## clean TiN(100), tricarbonyl(trimethylenemethane)ruthenium adsorbed on a full inhibitor layer of butanoic acid (bound by nPrCOOH → C4H7O2* + ½ H2; 5.6 per nm²), 1.78 nm² cell
r2SCAN+rVV10 results
remark: not checked against measurements; its electronic state is in doubt
molecular adsorption energy (negative if bound): -0.47 eV

## amorphous HfO2 with 6.7 OH per nm², (cyclopentadienyl)tris(dimethylamido)zirconium adsorbed on a full inhibitor layer of butanethiol (bound by BuSH + OH* → C4H9S* + H2O; 3.3 per nm²), 1.19 nm² cell
HSE06-D3(BJ)//r2SCAN+rVV10 results
remark: not checked against measurements; one patch of a glass that a learned potential made
molecular adsorption energy (negative if bound): -0.83 eV